Relaxed structures from a DFT study of interstitial Be at the In core of the 90° Shockley partial in InP (F-43m)

They can include metastable forms and reference structures, such as a clean host or a free molecule. Learned potentials proposed many of the starting structures, and made any amorphous part.

The defect in the dipole's cell (BeIn288P288, charge +3, net moment 1 μB), relaxed in r2SCAN:
577
Lattice="20.4103 -20.5032 0.021 22.9027 20.5032 -0.0398 0 0 16.707" pbc="T T T"
In 23.627 -16.649 0.014
P 16.274 -14.081 0.021
P 23.517 -14.093 0.013
In 18.692 -13.228 0.016
In 25.893 -13.189 0.017
P 11.414 -10.661 0.034
P 18.671 -10.667 0.011
P 25.876 -10.647 0.01
In 13.842 -9.811 0.021
In 21.085 -9.817 0.009
In 28.284 -9.83 0.017
P 28.306 -7.277 0.01
P 13.898 -7.239 0.019
In 16.335 -6.402 0.005
In 23.547 -6.394 0
In 30.701 -6.427 0.027
In 8.968 -6.341 0.024
P 30.777 -3.863 0.01
P 37.689 -3.922 0.003
P 8.894 -3.763 0.021
In 3.974 -2.972 0.009
P 36.873 2.945 0
P 7.959 3.026 0.009
P 22.076 2.997 -0.013
In 17.376 3.907 -0.011
In 24.5 3.877 -0.014
In 39.285 3.862 -0.02
P 10.28 6.427 0.017
P 17.433 6.444 0.005
P 24.604 6.432 -0.004
P 31.882 6.366 0.045
In 12.664 7.279 0.005
In 19.835 7.291 -0.003
In 27.026 7.28 0.003
In 34.303 7.256 0.002
P 12.653 9.808 0.004
P 19.84 9.839 0.006
P 27.06 9.844 -0.001
In 15.049 10.644 0.041
In 22.239 10.704 -0.005
In 29.478 10.704 0.014
P 22.187 13.261 -0.011
P 29.457 13.276 -0.006
In 17.392 14.037 0.001
In 24.591 14.116 -0.016
P 24.466 16.675 -0.036
In 19.634 17.501 -0.028
In 11.324 -2.885 0.084
In 8.372 0.496 0.052
In 31.867 3.787 0.117
In 10.33 3.892 0.065
P 15.006 13.186 0.094
In 33.179 -3.082 0.29
P 10.844 -0.334 0.341
P 33.922 -0.611 0.903
P 35.994 -0.623 1.744
P 12.765 -3.766 2.04
In 15.251 -2.935 2.037
P 30.045 -0.495 2.006
P 15.664 -0.385 1.959
P 22.969 -0.433 2.034
In 18.136 0.442 2.027
In 25.408 0.451 1.98
In 40.856 0.457 2.026
In 23.223 17.519 2.048
P 22.863 20.069 2.008
P 17.625 -17.498 2.092
In 20.033 -16.639 2.093
P 19.91 -14.086 2.098
P 27.087 -14.049 2.095
In 15.024 -13.262 2.112
In 22.312 -13.231 2.096
P 15.033 -10.681 2.118
P 22.284 -10.676 2.093
P 29.457 -10.694 2.107
In 31.857 -9.882 2.101
In 10.209 -9.765 2.125
In 17.46 -9.825 2.103
In 24.68 -9.811 2.097
P 31.842 -7.352 2.1
P 17.522 -7.256 2.101
P 24.72 -7.259 2.088
P 10.224 -7.173 2.115
In 19.949 -6.407 2.09
In 27.122 -6.423 2.09
In 12.672 -6.342 2.083
P 27.227 -3.866 2.074
P 5.223 -3.809 2.113
P 20.105 -3.846 2.082
In 36.509 -3.134 2.104
In 22.532 -2.971 2.071
In 29.622 -3.035 2.095
In 7.641 -2.923 2.137
In 4.769 0.443 2.1
Be 11.5 0.678 2.125
P 11.429 2.825 2.117
P 4.396 2.987 2.087
P 18.483 2.984 2.073
P 25.717 2.997 2.057
In 35.538 3.728 2.086
In 28.171 3.832 2.072
In 6.746 3.917 2.066
In 13.757 3.874 2.104
In 20.897 3.86 2.071
P 35.503 6.326 2.078
P 13.822 6.414 2.092
P 21 6.415 2.085
P 28.244 6.4 2.083
In 16.229 7.25 2.096
In 30.677 7.245 2.137
In 9.073 7.272 2.09
In 23.407 7.287 2.084
P 16.237 9.794 2.119
P 23.436 9.846 2.085
P 30.702 9.829 2.102
In 18.63 10.663 2.095
In 25.848 10.704 2.086
P 18.581 13.215 2.097
P 25.812 13.267 2.077
In 20.968 14.092 2.078
In 28.226 14.129 2.084
P 20.837 16.649 2.059
In 34.223 -6.529 2.226
P 7.237 -0.373 2.172
P 33.03 2.889 2.254
P 34.161 -3.994 2.412
In 32.347 0.422 2.653
P 12.193 -0.334 3.887
P 39.555 -0.432 4.036
In 28.829 0.434 4.04
In 37.074 0.435 3.987
In 11.607 -2.846 4.128
P 3.519 -0.445 4.134
P 19.335 -0.432 4.104
P 26.444 -0.439 4.126
In 1.109 0.441 4.133
In 21.784 0.446 4.115
In 14.607 0.469 4.121
P 22.091 2.994 4.144
In 39.282 3.847 4.133
In 24.515 3.864 4.144
P 24.428 16.653 4.144
In 19.631 17.532 4.132
P 21.216 -17.512 4.185
In 23.604 -16.644 4.188
P 16.272 -14.095 4.192
P 23.498 -14.095 4.189
In 18.69 -13.239 4.184
In 25.883 -13.23 4.187
P 11.418 -10.671 4.205
P 18.675 -10.678 4.186
P 25.851 -10.686 4.186
In 28.249 -9.867 4.189
In 13.833 -9.771 4.201
In 21.087 -9.825 4.181
P 21.141 -7.266 4.176
P 28.25 -7.33 4.183
P 13.864 -7.181 4.201
In 30.66 -6.585 4.195
In 16.312 -6.362 4.173
In 23.546 -6.399 4.175
In 9.02 -6.245 4.204
P 30.64 -4.065 4.168
P 37.697 -3.898 4.205
P 16.43 -3.787 4.158
P 23.688 -3.843 4.162
P 9.05 -3.625 4.203
In 3.924 -2.99 4.185
In 18.905 -2.971 4.158
In 26.095 -2.986 4.16
P 14.939 3.001 4.165
P 29.357 2.952 4.184
P 36.845 2.978 4.152
P 7.876 3.129 4.194
In 10.291 3.888 4.154
In 17.342 3.863 4.166
P 10.278 6.426 4.179
P 17.411 6.408 4.183
P 24.618 6.425 4.162
P 31.878 6.359 4.248
In 34.307 7.241 4.173
In 12.659 7.297 4.169
In 19.814 7.268 4.173
In 27.039 7.286 4.167
P 12.641 9.826 4.179
P 19.827 9.817 4.179
P 27.079 9.855 4.168
In 15.051 10.624 4.211
In 22.225 10.687 4.173
In 29.5 10.732 4.182
P 22.17 13.242 4.167
P 29.503 13.318 4.167
In 17.39 14.052 4.188
In 24.571 14.096 4.161
In 31.851 3.778 4.337
P 15.023 13.158 4.266
In 8.12 0.603 4.37
In 32.925 -3.117 4.491
P 32.252 -0.629 5.129
In 10.595 0.541 5.655
P 30.173 -0.628 5.949
P 36.126 -0.494 6.14
In 40.779 0.44 6.133
P 20.103 -3.837 6.241
In 29.583 -3.121 6.24
In 22.531 -2.967 6.247
P 15.782 -0.415 6.196
P 22.917 -0.424 6.226
In 18.224 0.446 6.209
In 25.34 0.464 6.231
P 18.522 2.995 6.241
P 25.687 3.007 6.247
In 20.93 3.862 6.235
In 28.13 3.86 6.243
P 25.792 13.243 6.248
In 28.203 14.092 6.247
P 20.818 16.656 6.227
In 23.203 17.522 6.226
P 22.801 20.069 6.157
P 17.584 -17.51 6.267
In 19.995 -16.648 6.267
P 19.893 -14.093 6.277
P 27.068 -14.044 6.295
In 15.069 -13.215 6.284
In 22.295 -13.236 6.275
P 22.274 -10.682 6.274
P 29.454 -10.689 6.277
P 15.052 -10.645 6.283
In 31.856 -9.875 6.296
In 10.216 -9.765 6.291
In 17.477 -9.805 6.27
In 24.67 -9.82 6.271
P 24.708 -7.271 6.267
P 31.845 -7.339 6.304
P 10.229 -7.169 6.287
P 17.526 -7.239 6.254
In 19.953 -6.398 6.259
In 27.111 -6.45 6.274
In 12.658 -6.272 6.293
P 5.176 -3.855 6.269
P 27.192 -3.898 6.261
P 12.72 -3.657 6.316
In 7.583 -2.961 6.258
In 36.504 -3.042 6.278
In 15.254 -2.941 6.281
P 6.881 -0.474 6.295
In 4.519 0.436 6.284
P 4.351 2.993 6.269
P 11.457 2.973 6.342
In 6.702 3.925 6.286
In 13.853 3.926 6.251
In 35.636 3.851 6.284
P 21.011 6.418 6.255
P 28.233 6.42 6.264
P 35.555 6.413 6.263
P 13.838 6.454 6.253
In 9.056 7.275 6.251
In 16.248 7.276 6.272
In 23.418 7.279 6.25
In 30.664 7.269 6.312
P 16.24 9.814 6.301
P 23.434 9.836 6.258
P 30.701 9.846 6.276
In 18.638 10.664 6.267
In 25.845 10.683 6.256
P 18.586 13.21 6.268
In 20.965 14.1 6.25
In 34.235 -6.523 6.37
P 33.218 2.946 6.435
P 34.188 -3.981 6.487
In 33.844 0.47 6.823
P 26.638 -0.429 8.241
In 29.128 0.442 8.186
In 37.357 0.411 8.178
P 16.482 -3.834 8.334
P 23.695 -3.831 8.337
In 18.936 -2.981 8.336
In 26.105 -2.957 8.34
P 19.35 -0.441 8.308
P 39.747 -0.444 8.288
In 0.998 0.434 8.328
In 21.769 0.453 8.315
In 14.948 0.692 8.301
In 12.271 1.193 8.349
P 22.081 2.998 8.337
P 29.391 2.983 8.31
P 15.121 3.219 8.342
In 24.503 3.874 8.337
In 39.283 3.861 8.335
In 17.503 3.993 8.34
P 24.604 6.427 8.347
In 12.668 7.271 8.349
In 19.874 7.325 8.349
In 22.247 10.709 8.347
P 29.434 13.249 8.345
P 22.173 13.26 8.342
In 24.575 14.101 8.337
P 24.425 16.654 8.318
In 19.632 17.503 8.327
P 21.186 -17.511 8.36
In 23.571 -16.633 8.367
P 16.276 -14.082 8.377
P 23.495 -14.082 8.367
In 18.694 -13.23 8.37
In 25.873 -13.183 8.369
P 11.416 -10.658 8.385
P 18.673 -10.668 8.363
P 25.87 -10.642 8.364
In 13.835 -9.781 8.372
In 21.087 -9.816 8.363
In 28.277 -9.824 8.365
P 21.138 -7.256 8.352
P 28.306 -7.272 8.363
P 13.881 -7.196 8.359
In 8.942 -6.377 8.374
In 16.331 -6.397 8.351
In 23.547 -6.392 8.354
In 30.702 -6.425 8.378
P 30.78 -3.862 8.363
P 37.688 -3.921 8.357
P 8.844 -3.807 8.365
In 3.926 -2.997 8.362
In 11.274 -2.937 8.36
P 3.394 -0.47 8.355
P 10.395 -0.465 8.38
In 7.963 0.446 8.368
P 36.872 2.943 8.354
P 7.88 3.007 8.355
In 10.2 3.969 8.359
P 31.883 6.368 8.398
P 10.254 6.479 8.355
P 17.476 6.51 8.359
In 27.026 7.271 8.356
In 34.306 7.257 8.355
P 12.649 9.801 8.354
P 27.053 9.832 8.352
P 19.849 9.863 8.359
In 15.045 10.644 8.392
In 29.473 10.682 8.367
P 15.004 13.186 8.446
In 17.391 14.037 8.354
In 31.867 3.787 8.469
In 33.183 -3.081 8.643
P 33.928 -0.61 9.256
P 35.999 -0.622 10.101
In 25.407 0.453 10.329
P 27.066 -14.048 10.446
In 31.854 -9.88 10.45
P 17.519 -7.256 10.447
P 24.72 -7.257 10.443
In 19.947 -6.405 10.441
In 27.123 -6.423 10.446
In 12.663 -6.297 10.432
P 27.227 -3.865 10.428
P 20.103 -3.843 10.431
P 12.732 -3.69 10.387
In 15.261 -2.956 10.395
In 22.532 -2.966 10.423
In 29.622 -3.035 10.447
P 30.042 -0.493 10.357
P 15.835 -0.433 10.372
P 22.967 -0.427 10.377
In 4.526 0.434 10.429
In 18.26 0.451 10.414
In 40.838 0.455 10.411
P 4.345 2.991 10.429
P 11.469 2.97 10.378
P 18.525 3 10.439
P 25.716 2.999 10.413
In 35.54 3.728 10.44
In 28.171 3.833 10.427
In 6.696 3.92 10.419
In 13.868 3.925 10.443
In 20.932 3.868 10.437
P 35.504 6.328 10.432
P 21.014 6.422 10.44
P 28.245 6.4 10.439
P 13.844 6.455 10.445
In 9.046 7.289 10.445
In 23.418 7.287 10.44
P 23.435 9.843 10.439
In 25.845 10.692 10.44
P 25.794 13.251 10.429
In 20.968 14.095 10.436
In 28.205 14.1 10.436
P 20.83 16.65 10.418
In 23.213 17.52 10.411
P 22.839 20.069 10.427
P 17.615 -17.5 10.454
In 20.019 -16.637 10.462
P 19.906 -14.084 10.458
In 15.023 -13.255 10.464
In 22.307 -13.228 10.461
P 15.03 -10.67 10.463
P 22.283 -10.674 10.451
P 29.449 -10.681 10.459
In 10.212 -9.766 10.479
In 17.461 -9.825 10.454
In 24.68 -9.809 10.455
P 31.842 -7.35 10.451
P 10.227 -7.172 10.462
P 5.18 -3.847 10.463
In 36.511 -3.133 10.46
In 7.588 -2.957 10.47
P 6.899 -0.464 10.457
In 30.679 7.244 10.492
In 16.254 7.279 10.452
P 16.243 9.818 10.474
P 30.704 9.828 10.458
In 18.639 10.676 10.452
P 18.581 13.224 10.453
In 34.224 -6.527 10.58
P 33.03 2.891 10.608
P 34.162 -3.992 10.766
In 32.346 0.422 11.003
In 10.629 0.539 11.11
P 39.552 -0.431 12.421
In 28.826 0.434 12.392
In 37.072 0.436 12.351
In 8.152 0.602 12.384
P 21.221 -17.51 12.549
P 16.271 -14.093 12.544
In 18.69 -13.237 12.545
P 18.674 -10.677 12.54
P 25.853 -10.686 12.543
In 13.829 -9.763 12.547
In 21.087 -9.823 12.538
P 21.139 -7.264 12.528
P 28.251 -7.332 12.539
P 13.855 -7.168 12.546
In 30.66 -6.585 12.548
In 16.313 -6.378 12.527
In 23.545 -6.396 12.529
In 9.021 -6.253 12.548
P 30.639 -4.065 12.521
P 16.439 -3.808 12.511
P 23.686 -3.84 12.514
P 9.052 -3.632 12.53
In 3.932 -2.985 12.548
In 18.913 -2.976 12.514
In 26.095 -2.984 12.513
P 19.399 -0.442 12.495
P 26.44 -0.436 12.478
In 1.125 0.444 12.547
In 21.83 0.449 12.485
In 14.75 0.456 12.462
P 14.947 3.006 12.536
P 22.101 2.999 12.519
P 29.357 2.953 12.539
P 36.844 2.979 12.51
P 7.876 3.127 12.516
In 39.281 3.849 12.494
In 10.27 3.931 12.517
In 17.352 3.865 12.521
In 24.523 3.869 12.508
P 17.421 6.412 12.536
P 24.622 6.429 12.522
P 10.277 6.461 12.52
In 34.307 7.242 12.527
In 12.663 7.32 12.52
In 19.823 7.272 12.525
In 27.042 7.288 12.525
P 12.642 9.845 12.531
P 19.833 9.822 12.533
P 27.08 9.858 12.525
In 22.231 10.691 12.527
In 29.501 10.732 12.538
P 22.175 13.246 12.522
P 29.503 13.318 12.519
In 17.393 14.056 12.547
In 24.576 14.101 12.517
P 24.436 16.657 12.502
In 19.632 17.535 12.495
In 23.61 -16.645 12.559
P 23.502 -14.096 12.551
In 25.887 -13.23 12.554
P 11.417 -10.67 12.56
In 28.252 -9.87 12.553
P 37.699 -3.895 12.563
In 11.624 -2.939 12.588
P 3.542 -0.438 12.59
P 31.878 6.359 12.604
In 15.054 10.634 12.569
P 15.024 13.166 12.622
P 12.36 -0.451 12.703
In 31.85 3.779 12.691
In 32.924 -3.117 12.845
P 32.248 -0.629 13.48
P 30.17 -0.629 14.301
P 36.114 -0.495 14.496
In 40.801 0.445 14.511
P 17.597 -17.505 14.625
In 20.012 -16.649 14.634
P 19.898 -14.093 14.636
P 27.094 -14.046 14.649
In 15.067 -13.217 14.634
In 22.302 -13.239 14.638
P 22.275 -10.683 14.63
P 29.463 -10.697 14.639
P 15.05 -10.648 14.627
In 10.213 -9.765 14.647
In 17.475 -9.807 14.625
In 24.672 -9.821 14.628
P 24.707 -7.271 14.62
P 10.227 -7.169 14.64
P 17.525 -7.243 14.611
In 27.111 -6.452 14.629
In 19.952 -6.401 14.614
P 27.19 -3.899 14.614
P 5.236 -3.806 14.621
P 20.106 -3.842 14.598
In 29.582 -3.123 14.593
In 15.265 -2.97 14.633
In 22.533 -2.967 14.603
In 36.501 -3.041 14.634
In 7.657 -2.922 14.606
P 15.858 -0.454 14.555
P 7.297 -0.366 14.597
P 22.934 -0.426 14.602
In 4.812 0.445 14.622
In 18.276 0.446 14.593
In 25.353 0.465 14.595
P 4.414 2.987 14.615
P 18.504 2.994 14.609
P 25.692 3.008 14.608
P 11.444 3.075 14.624
In 20.916 3.867 14.602
In 28.134 3.862 14.601
In 35.633 3.852 14.639
In 13.81 3.986 14.59
P 21.008 6.421 14.613
P 28.234 6.422 14.622
P 35.553 6.413 14.617
P 13.849 6.501 14.604
In 9.084 7.264 14.634
In 16.261 7.289 14.624
In 23.417 7.287 14.608
P 23.441 9.845 14.614
P 30.7 9.848 14.633
In 18.646 10.67 14.622
In 25.854 10.702 14.612
P 18.595 13.215 14.624
P 25.817 13.267 14.602
In 20.974 14.105 14.607
In 28.231 14.129 14.603
P 20.832 16.662 14.585
In 23.219 17.528 14.587
P 22.831 20.074 14.563
In 31.859 -9.87 14.655
P 31.845 -7.335 14.659
In 34.235 -6.52 14.727
In 12.669 -6.317 14.677
P 12.745 -3.723 14.748
In 6.76 3.923 14.652
In 30.664 7.271 14.669
P 16.25 9.824 14.656
P 34.186 -3.98 14.842
P 33.216 2.946 14.789
In 11.978 0.621 14.997
In 33.835 0.47 15.178
In 29.133 0.44 16.542
In 37.349 0.413 16.529
In 14.692 0.629 16.527
P 26.645 -0.432 16.602
P 39.733 -0.448 16.638
P 21.235 -17.512 16.713
P 21.137 -7.257 16.706
P 16.487 -3.839 16.699
P 23.696 -3.834 16.693
In 18.937 -2.989 16.693
In 26.106 -2.959 16.695
P 3.613 -0.422 16.701
P 19.357 -0.45 16.695
In 1.153 0.44 16.677
In 21.772 0.451 16.686
P 29.393 2.981 16.665
P 14.953 3.138 16.689
